formula	system	method	remark	result
amorphous 5:1:3 indium-gallium-zinc oxide	O atom (bonded to 3 In and 1 Ga; 2.88 Å from the defect) at an O vacancy (charge +2; the missing O was bonded to 3 In and 1 Zn; nearest metals In at 2.3 Å, In at 2.7 Å, Zn at 2.7 Å, In at 2.8 Å and In at 3.4 Å)	r²SCAN	not checked against measurements; a learned potential made the glass; includes a lasting rearrangement of the glass; without the cell's charged background, about 0.2 eV higher per unit of positive charge; with the core hole its sign may differ	O 1s binding energy shift in the initial-state approximation, relative to the O mean in the pristine film 0.23 eV; initial-state oxygen 1s core-electron binding energy minus that of the same atom without the defect 0.46 eV
oxygen vacancy in amorphous indium–gallium–zinc oxide (In:Ga:Zn atomic ratio 1:3:2)	168-atom model no. 2	HISS	a learned potential made the glass; not checked against measurements; corrected for the glass's own relaxation	E_CBM − ε(+2/0), each charge state in its own ground-state site 0.24 eV
gas-phase dissociation MoMeCl3⁺ → MoMeCl2⁺ + Cl	-	ωB97M-V//ωB97X-D3(BJ)	not checked against measurements	E_diss at 0 K 3.61 eV
cyclo[C(CH3)CH2CH2CH2CH2CH2] adsorbed on Mo(110)	-	optB88-vdW//rev-vdW-DF2	the same calculation in rev-vdW-DF2 missed its lab check	reaction energy of formation from gaseous CH4 and gaseous H2 4.31 eV